rutile TiO2 with 2 Dy for Ti and 1 O vacancy in 12 formula units, lowest arrangement found, stress-free, space group P1 / PBEsol (remark: not checked against measurements; the rutile cell is partly reconstructed; the rutile cell can't hold a distortion that may lower it; 4f levels left out) / calculated band gap 2.07 eV
non-crystalline SiO₂ with 4.1 surface OH groups per square nanometer, reaction Ru(tmm)(CO)3 → Ru(tmm)(CO)2* + CO (Ru(tmm)(CO)3 = tricarbonyl(trimethylenemethane)ruthenium) at a full inhibitor layer of benzotriazole (bound by benzotriazole + OH* → C6H4N3* + H2O; 2.1 per nm²), less one molecule per cell,, lateral cell area: 1.45 nm² / optB88-vdW//r²SCAN+rVV10 (remark: not checked against measurements; one patch of a glass that a learned potential made; the reference layer relaxed to a lower form; the slab has a lower form) / reaction energy from the separated reactants to the adsorbed products 0.56 eV / overall energy change of reaction from isolated reactants to isolated products 0.93 eV
H-saturated 4H-SiC(112̄0), reaction SiH3(g) + H* → SiH4(g) (abstraction by a radical) at a surface Si atom, 1.07 nm² slab cell / RPBE//r²SCAN+rVV10 (remark: r2SCAN+rVV10 missed its lab check on barriers; a barrierless path may exist) / activation energy from the adsorbed state 0.14 eV / ETS relative to separated reactants 0.21 eV / reverse barrier height with respect to the products in their adsorbed state 0.31 eV / effective energy barrier including the desorption step (largest climb from any state to any later state) 0.21 eV
intergranular diffusion of H along the Σ5 (310)[001] symmetrical tilt boundary in fcc Rh / r²SCAN (remark: this method missed its lab check) / segregation energy relative to the most stable site in bulk Rh (negative = favourable) -0.36 eV
reaction Ir(cod)* + O* → Ir(cyclo[CCH2CH2CHCHCH2CH2CH])* + OH* on Ir(211), cod: 1,5-cyclooctadiene / rev-vdW-DF2 / C-H bond length in the transition state (breaking bond) 1.30 Å / H-O bond length in the transition state (forming bond) 1.37 Å / rigid-slab imaginary frequency at the first-order saddle point, given as a positive number 1279 cm⁻¹ / total net Bader charge of the adsorbed species in the TS geometry -0.34 e / zero-point energy contribution to the forward activation barrier -0.15 eV
clean Ge(001)-2×1, strained by +1.5% in its plane, reaction SiH4(g) → SiH3* + H* (dissociative adsorption) at the two atoms of one dimer (bare Ge and bare Ge), 2.64 nm² cell / r²SCAN+rVV10 (remark: this method missed its lab check on barriers) / activation energy from the adsorbed state 0.53 eV / ETS relative to separated reactants 0.16 eV / energy barrier of the reverse step 1.71 eV / overall barrier height, largest energy difference between any state and a later, higher one 0.53 eV
the gas-phase oxidative addition Ru(dmbd)(CO)2 + HCl → RuH(dmbd)Cl(CO)2, dmbd: 2,3-dimethylbutadiene / ωB97M-V//ωB97X-D3(BJ) (remark: this method missed its lab check on activation energies; part of the path wasn't followed, so the barrier may be higher; one step's saddle wasn't found in DFT) / enthalpy of the singlet transition state for step 2 of 2 relative to the separated reactants at 298 K -31.3 kJ mol⁻¹
the reaction Ru(acac)2(CO)2(g) + 2 SiH4(g) → Ru(s) + 2 SiH3OC(CH3)(CHC(CH3)(O))(g) + 1/4 Hacac(g) + 3/4 CO2(g), Hacac: acetylacetone (enol), acac: acetylacetonate / rev-vdW-DF2 (remark: this method missed its lab check, putting depositions too far uphill) / reaction energy (electronic) -1.30 eV / reaction free energy ΔG(T = 200 °C, pi = 1 bar for each gas) -1.23 eV / reaction free energy ΔG(T = 300 °C, pi = 1 bar for each gas) -1.25 eV / reaction free energy ΔG(T = 400 °C, pi = 1 bar for each gas) -1.28 eV
transgranular (lattice) diffusion of H in fcc Ag / RPBE (remark: the same calculation in r2SCAN missed its lab check) / migration barrier of the interstitial H 0.14 eV
dissociation step *SiH₂N(CH₃)₂ → *N(CH₃)₂ + *SiH₂ on the (111) facet of NiSi terminated by both Ni and Si / RPBE//rev-vdW-DF2 / transition-state energy relative to the adsorbed reactant 0.63 eV
H interstitial defect in amorphous InGaZnO₄, +1 charge state, Ga–OH–In hydroxyl, d(Ga–O) = 1.86 Å, d(In–O) = 2.17 Å, d(H···O) = 1.48 Å to the next O / r²SCAN (remark: a learned potential made the glass; this method's wavenumbers just missed their lab check) / O-H stretching frequency in the harmonic approximation 2407 cm⁻¹ / O–H bond length 1.035 Å / Bader charge on H 0.64 e
AlN(0001) with 3/4 ML NH₂ and 1/4 ML NH₃ on the top-layer Al atoms, MoF6 adsorbed, lateral cell area: 1.00 nm² / rev-vdW-DF2//r²SCAN+rVV10 (remark: not checked against measurements; includes a surface proton's move; the polar slab has an unscreened field) / molecular adsorption energy (negative if bound) -1.18 eV
F5 V1 (space group No. 62) / r²SCAN+rVV10//rev-vdW-DF2 (remark: not checked against measurements; has imaginary modes) / ΔHf -2.95 eV/atom; vs experimental value: formation enthalpy -1481 kJ/mol, or -2.558 eV/atom (orthorhombic)
F-terminated Si(100)-(2×1) (one F per dimer atom), surface Si atom (bonded to 3 Si, and to C of the adsorbate; 1.5 Å below the adsorbate-free surface's top heavy atom) beside reacted GaEt3 (split into C4H10FGa (with F from the slab, with no bond to the surface) and C2H5 (on Si)), adsorption density 0.85 nm⁻² / PBEsol ΔSCF on r²SCAN+rVV10 geometries (remark: its lab check passed, but had no case like this; other products may be lower) / Si 2p3/2 XPS binding energy referred to the vacuum level of the surface before adsorption and calibrated to a single measured peak 105.71 eV / EB(Si 2p3/2) − EB(substrate Si 2p3/2) 0.08 eV
C2H5 adsorbed on N/Ti-terminated TiN(100) / rev-vdW-DF2 / shortest interfacial C–Ti bond, adsorbate C to surface Ti 2.19 Å / longest intra-adsorbate C-H bond length 1.11 Å / carbon–carbon bond length in the adsorbate 1.53 Å
graphite (0001) substrate, one impact of a neutral 42 eV Ar atom, incident along the normal, on a line that passes 0.70 Å from C at the top and 0.72 Å from C at the top, slab at 0 K / r²SCAN molecular dynamics (remark: not checked against measurements; one trajectory, not a mean) / number of slab bonds that remain broken 0.00
the aqueous cleavage of the Si-As bond of Si(OH)3-AsH2 (a cluster model of arsenic-doped silicon) by HF2⁻, 3 further explicit waters, etchant at 1 mol/L, associative path / ωB97M-V/C-PCM//B3LYP-D4 (remark: this method missed its lab check) / Gibbs energy of activation at 25 °C taken as the largest increase from the reactants or any preceding minimum 62.1 kJ mol⁻¹ / decadic logarithm of the Eyring–Polanyi rate per bond in s⁻¹ at 25 °C with etchant at 1 mol dm⁻³ 1.9
aqueous cleavage of the Si-O bond of Si(OH)3-OSO2OH (a cluster model of SiO2 in sulfuric acid) by H3PO4, 3 additional explicit H₂O, etchant at 1 mol L⁻¹, associative reaction path / PBE0-D3(BJ)/SMD//B3LYP-D4 (remark: this method missed its lab check; the change with temperature is unreliable) / decadic logarithm of the Eyring–Polanyi rate per bond in s⁻¹ at 80 °C with etchant at 1 mol dm⁻³ 6.4 / decadic logarithm of the Eyring–Polanyi rate per bond in s⁻¹ at 160 °C with etchant at 1 mol dm⁻³ 7.6
bilayer of MoSSe (S-Mo-Se from the bottom) on MoSe2 sliding from AbA BcB to AbA CaC stacking, atomic planes listed from the bottom, A/B/C for anions, layers strained to share one in-plane unit cell / rev-vdW-DF2 (remark: not checked against measurements; sensitive to the choice of valence shells) / interlayer binding energy (in AbA BcB stacking) 23.17 meV/Å² / sliding barrier (out of AbA BcB stacking) 21.59 meV per unit cell / sliding barrier per area (out of AbA BcB stacking) 2.347 meV/Å² / barrier height ΔE for sliding out of the AbA CaC registry 14.01 meV per unit cell / peak interlayer shear stress (out of AbA BcB stacking) 602 MPa
bixbyite In₂O₃, substitutional F on the O site adjacent to substitutional C on the O site (FO–CO), in the q = -1 charge state / r²SCAN / average net Bader charge of 2 oxygen atoms at a distance of 3.2 Å from the defect centre -1.28 e / In QTAIM charge (single atom, 3.2 Å from the defect centre, lower-valued of 2 site types there) 1.71 e / Bader charge on a single In atom at 3.2 Å from the defect centre, the higher of 2 distinct values there 1.95 e / Q_O (Bader, single atom at r = 3.3 Å from the defect centre) -1.30 e / Q_O (Bader, single atom at r = 4.0 Å from the defect centre) -1.28 e / Q_O (Bader, single atom at r = 4.2 Å from the defect centre) -1.28 e
pristine Mo(110), reaction Mo(NtBu)2(NMe2)2 → Mo(NtBu)2(NMe2)* + NMe2* (Mo(NtBu)2(NMe2)2 = bis(tert-butylimido)bis(dimethylamido)molybdenum) at a full inhibitor layer of 3-hexyne (bound by hexyne → C6H9* + ½ H2; 3.3 per nm²), cell footprint 1.54 nm², gas pressure set to 10 Pa / transition-state theory on optB88-vdW//r²SCAN+rVV10 (remark: not checked against measurements; from a constrained structure, not a true saddle; with estimated vibrations) / base-10 logarithm of the reactive sticking coefficient, 250 °C -38.4
the gas-phase ion-pair formation e⁻ + GeOCl2 → GeCl2⁺ + O⁻ + e⁻ / B2GP-PLYP-D3(BJ)//ωB97X-D3(BJ) (remark: not checked against measurements) / thermodynamic energy threshold E_thr at 0 K 12.05 eV
W(110) with a terrace Br density of 0.9 per nm², etch step *WBr + *Br → WBr2(g) (the W is an adatom, and takes Br from the terrace), lateral cell area of 1.13 nm² / r²SCAN+rVV10 (remark: not checked against measurements; the open-shell product is less sure) / desorption energy of the product molecule 7.08 eV
amorphous Si₃N₄ surface with 4.3 F/nm² and 4.3 NH/nm², etch step (*N)3SiF + HF(g) + H2O(g) → (*N)2SiF2 + *NH + H2O(g) (HF breaking the Si-N back bond, with H2O as the proton's relay), site: Si, initial bonds: F 1.58 Å, N 1.73 Å, N 1.77 Å, N 1.80 Å, bond broken: 1.77 Å, cell area: 1.16 nm² / rev-vdW-DF2//r²SCAN+rVV10 (remark: not checked against measurements; its edge-sharing tetrahedra may be unusually reactive; one patch of a glass that a learned potential made; one site of one small amorphous model; the surface is metastable, as it has a lower form) / relative energy of the separated products (separated reactants = 0) -0.67 eV / energy of the adsorbed products relative to the separated reactants -1.05 eV
m-HfO₂, interstitial Rh (Rhᵢ), total magnetic moment 1 μB for q = +2 and 0 μB for q = +1 / HISS (remark: such values missed their lab check) / vertical luminescence energy for conduction-band electron capture, initial defect charge +2 2.69 eV / vertical photoionization energy for electron emission from charge state +1 4.70 eV
electron-attachment-induced cleavage of vapor-phase LaFCl₂ into neutral LaCl₂ and the atomic fluorine anion / PBE0-D3(BJ)//ωB97X-D3(BJ) (remark: not checked against measurements) / thermodynamic energy threshold E_thr at 0 K 3.40 eV
otherwise clean Al₀.₅Ga₀.₅N(101̄0) surface, reaction NH3(g) + CH3* → NH2* + CH4(g) (exchange with a surface group; the molecule's H atom bonds to the surface group's C atom, and the rest of the molecule stays on the surface) at a surface Ga atom, H* on an N next to the site, 1.27 nm² cell / RPBE//r²SCAN+rVV10 (remark: not checked against measurements; one random arrangement of the alloy) / adsorption energy before reaction, E(adsorbed) − E(separated) -1.03 eV / reaction energy after desorption of the gaseous product, relative to the separated reactants -0.40 eV / reaction energy ΔE, separated reactants → adsorbed products (before desorption) -0.27 eV / desorption energy E_des (gaseous product) -0.13 eV
t-phase Hf₀.₅Zr₀.₅O₂ (P42/nmc) with 3.12% Mg (cation-site basis) and 1.56% compensating O vacancies (O-site basis), relaxed lattice parameters and positions (zero stress), one Zr₁₆Hf₁₅MgO₆₃ SQS, no configurational averaging / PBEsol (remark: the same calculation in r2SCAN+rVV10 missed its lab check; the cell is held, and may deform if free; functionals disagree widely) / tr(ε^S)/3 (static, relative) 68.9 / lowest principal static κ at fixed strain 20.1 / middle principal static relative permittivity at fixed strain 85.7 / ε_max^S (static, largest principal value) 101.0
gas-phase reaction e + WCl₂Br → WCl₂ + Br⁺ + 2e / PBE0-D3(BJ)//ωB97X-D3(BJ) (remark: not checked against measurements; a ground state's spin is unsure) / thermodynamic energy threshold E_thr at 0 K 15.57 eV
isolated Cr atom on a suspended pristine GaSe monolayer, where the atom settles on the sheet / r²SCAN+rVV10 / Bader charge on the Cr atom 0.82 e / Hirshfeld atomic spin moment, Cr 3.72 Bohr magnetons / net spin magnetization 4 Bohr magnetons / minimum Cr–Ga distance 2.41 Å / minimum Cr–Se distance 2.41 Å
a 4-atom Cu cluster on monolayer 1T-PtSe2, unreacted with the surface / PBEsol (remark: the same calculation in r2SCAN+rVV10 missed its lab check) / energy of the heaped or upright form less the flat-lying form 0.09 eV
gaseous NCO⁺, cation of: the neutral radical of the isocyanato ligand / ωB97M-V//ωB97X-D3(BJ) / ground-state multiplicity 3